First-principles data

cyclo[CH2CHCHCHCHCH] adsorbed on Mo(110); rev-vdW-DF2; closest C(ads)–Mo(surf) contact: 2.18 Å; closest H(ads)–Mo(surf) contact: 2.01 Å; d_max(C-C) within the adsorbate: 1.52 Å; length of the C–H bond in the adsorbed state: 1.17 Å